First-principles data

At the r²SCAN+rVV10 level, the ligand transfer O* + SO2Cl2 → O-SO2Cl* + Cl*, which hands Cl to a top Ti atom (originally bonded to 5 O) on bare (110) surface of rutile TiO2 (1.15 nm² supercell) (remark: sensitive to the slab's thickness) shows a r(Cl–Ti) for the newly formed bond, product of 2.21 Å and a r(S–O) for the newly formed bond, product of 1.51 Å.